Compound & Case & Theory & Remark & O 1s core-level binding energy (CLBE, from the surface's pre-adsorption vacuum level, aligned to one measured peak) [eV] & O 1s binding energy shift relative to the substrate peak [eV] \\
\hline
amorphous HfO$_{2}$ with 6.7 OH groups/nm² & surface O atom (bonded to H and Hf, and to Hf of the adsorbate; donating an H bond to O; level with the adsorbate-free surface's top heavy atom) beside intact adsorbed Hf(NMe2)4, surface coverage 0.84 nm⁻² & HSE06 ΔSCF on r2SCAN+rVV10 geometries & its lab check passed, but had no case like this; one small patch, and a learned potential made the glass; at best metastable, as a reacted form is lower; a bond of the surface opens & 535.47 & 1.12 \\
(101) surface of α-cristobalite SiO$_{2}$ with a single-silanol density of 4.9 nm⁻² & surface O atom (bonded to H and Si, and to Hf of the adsorbate; level with the adsorbate-free surface's top heavy atom) beside the adsorbed product of the step Hf-O-H* + SiH(NMe2)3 → Hf-O-SiH(NMe2)2* + HNMe2 (earlier: HfCl4 binds at O-H and loses Cl as HCl, then H2O replaces the grafted group's Cl with OH, releasing HCl (three times)), surface coverage 0.61 nm⁻² & HSE06 ΔSCF on r2SCAN+rVV10 geometries & its lab check passed, but had no case like this; the product may have lower forms & 539.50 & 1.55 \\